At the DFT (r2SCAN) level, SnYO₂N (P6₃cm) shows a distance to the next valence band of 0.00 eV.

According to r2SCAN+rVV10, Al₂CdTe₂Se₂ (P1) has a distance to the next valence band of 0.12 eV.

At the DFT (r2SCAN) level, Be₃SrO₄ (P6̄2c) shows a distance to the next valence band of 0.00 eV.

At the r2SCAN+rVV10 level, C₈H₂₀BNaO₄ (P2₁2₁2) shows a distance to the next valence band of 0.00 eV.

At the DFT (r2SCAN) level, GaBaRbF₆ (P3̄1c) shows a distance to the next valence band of 0.00 eV.

At the r2SCAN+rVV10 level, Li₂CaC₂O₆ (R3̄) shows a distance to the next valence band of 0.08 eV.

According to r2SCAN+rVV10, CdSmCsSe₃ (Cmcm) has a distance to the next valence band of 0.01 eV.

At the DFT (r2SCAN) level, YNaRbF₅ (C2/c) shows a distance to the next valence band of 0.00 eV.

At the r2SCAN+rVV10 level, C₆H₁₁Cl₃O₂ (P2₁) shows a distance to the next valence band of 0.00 eV.

At the DFT (r2SCAN) level, tetragonal sodium tetrathioantimonate (P4̄2₁c) shows a distance to the next valence band of 0.00 eV.

According to r2SCAN+rVV10, C6H6LaNO8S (P-1) has a distance to the next valence band of 0.06 eV.

At the DFT (r2SCAN) level, sodium orthothiostannate (P4̄2₁c) shows a distance to the next valence band of 0.00 eV.

At the DFT (r2SCAN) level, ScNaCs₂H₆ (Fm3̄m) shows a distance to the next valence band of 0.00 eV.

According to DFT (r2SCAN), GaMgCsF₆ (Imma) has a distance to the next valence band of 0.00 eV.

According to r2SCAN+rVV10, C10H10N4O8U (P-1) has a distance to the next valence band of 0.01 eV.

At the DFT (r2SCAN) level, YK₂RbF₆ (P2₁/c) shows a distance to the next valence band of 0.00 eV.

According to r2SCAN+rVV10, MgBaS₂ (Pmmn) has a distance to the next valence band of 0.03 eV.

At the r2SCAN+rVV10 level, BaSi2As2 (P42mc) shows a distance to the next valence band of 0.88 eV.

At the DFT (r2SCAN) level, alpha-Zn₂BaAs₂ (Pnma) shows a distance to the next valence band of 0.05 eV.

According to r2SCAN+rVV10, TlLaTeS (R-3m) has a distance to the next valence band of 0.44 eV.

According to r2SCAN+rVV10, Al₂NaKBr₈ (R3̄) has a distance to the next valence band of 0.00 eV.

According to DFT (r2SCAN), YTlP₂S₆ (P2₁) has a distance to the next valence band of 0.09 eV.

At the r2SCAN+rVV10 level, InBiS₃ (P2₁/m) shows a distance to the next valence band of 0.08 eV.

At the DFT (r2SCAN) level, Hg₂KCs₃F₈ (P3̄m1) shows a distance to the next valence band of 0.00 eV.